Simulation summary

## Ni₂RuW in P4/mmm, no. 123
PBEsol results
C13: 209.0 GPa
C33: 414.6 GPa
C44: 177.8 GPa
direction-averaged Drude plasma frequency: 4.240 eV
ωp (basal plane): 4.192 eV
c-axis Drude plasma frequency: 4.335 eV